[r2SCAN0] weberite-type Dy3TaO7 (C2221) (remark: 4f moments left out): magnetic moment = 0.00 μB/atom
[r²SCAN] NaPrPb (Pnma) (remark: 4f moments left out): magnetic moment = 0.00 μB/atom
[r²SCAN] Tb6ErTe8 (Fm-3m) (remark: 4f moments left out): magnetic moment = 0.00 μB/atom
[r2SCAN+rVV10] Ga5P3Se3 (Cc): magnetic moment = 0.00 μB/atom
[r²SCAN] MnCoGa (I4mm): magnetic moment = 1.67 μB/atom
[r²SCAN] Y6AlSi2 (Immm): magnetic moment = 0.03 μB/atom
[HSE06+D3] P2Se3 (P21/c): magnetic moment = 0.00 μB/atom
[HSE06] AgZn2InS4 (I-42m): magnetic moment = 0.00 μB/atom
[r2SCAN+U] Tl2Ni3F8 (R-3m) (remark: the magnetic order is undecided): magnetic moment = 0.46 μB/atom
[r2SCAN+D4] Li2ZrS3 (C2/m): magnetic moment = 0.00 μB/atom
[optB88-vdW] K2SrAu4 (R-3m): magnetic moment = 0.00 μB/atom
[r²SCAN] CaHf2Ir3 (P4/mmm) (remark: the magnetic order is undecided): magnetic moment = 0.01 μB/atom
[HSE06] defect chalcopyrite cadmium gallium telluride (I-4): magnetic moment = 0.00 μB/atom
[r²SCAN] Nd3Te4 (I-43d) (remark: 4f moments left out): magnetic moment = 0.00 μB/atom
[r²SCAN] Mg2Zn3SeS4 (Cmc21): magnetic moment = 0.00 μB/atom
[HSE06+D3] Sn4TeSe3 (Pm): magnetic moment = 0.00 μB/atom
[r²SCAN] BaAg4Ge2 (R-3m): magnetic moment = 0.00 μB/atom
[r2SCAN+rVV10] N3SO2F (sulfuryl azide fluoride) (Cc): magnetic moment = 0.00 μB/atom
[HSE06+D3] SrTiN2 (P4/nmm): magnetic moment = 0.00 μB/atom
[r2SCAN+rVV10] lanarkite-type lead oxymolybdate: magnetic moment = 0.00 μB/atom
[r²SCAN] HfTi2O (C2/c): magnetic moment = 0.00 μB/atom
[HSE06] InGeTe3 (R-3): magnetic moment = 0.00 μB/atom
[HSE06] GeSi2S6 (C2/c): magnetic moment = 0.00 μB/atom
[r²SCAN] cation-ordered rocksalt trilithium niobate: magnetic moment = 0.00 μB/atom